| Crystal | Symmetry | System | Method | net unpaired spin inside the atomic Voronoi polyhedron [electrons] |
|---|---|---|---|---|
| monoclinic HfO2 | P21/c | La on Hf's site next to Nb on Hf's site, charge -1, spin 1/2, about C1 symmetry, nucleus: O with 1 Nb at 2.04 Å and 2 Hf at 2.07 to 2.12 Å, 2.04 Å from the atom with the most spin | r2SCAN on HSE06 geometries | 0.033 |
| ordered Hf0.5Zr0.5O2 | Pc | Y(Hf)–V(O) center, polar orthorhombic phase, Hf and Zr in alternate (001) planes, charge 0, spin 1/2, on the O site with 2 Hf and 1 Zr at a mean 2.11 Å, about C1 symmetry, nucleus: Y with 7 O at 2.21 to 3.02 Å, part of the defect, 3.8 Å from the atom with the most spin | PBEsol on HSE06 geometries | 0.184 |
| 4H-SiC | P63mc | Au(Si) defect, 4H polytype, charge 0, spin 3/2, on the hexagonal site of Si, about C3v symmetry, nucleus: Si with 4 C at 1.86 to 1.88 Å, 3.11 Å from the atom with the most spin, mean of 3 alike | r2SCAN on HSE06 geometries | 0.016 |
| monoclinic ZrO2 | P21/c | La on Zr's site next to a vacancy of O, charge -2, spin 1/2, on the O site with 3 Zr at a mean 2.09 Å, about C1 symmetry, nucleus: Zr with 6 O at 2.16 to 2.46 Å, with the most spin | r2SCAN on HSE06 geometries | 0.423 |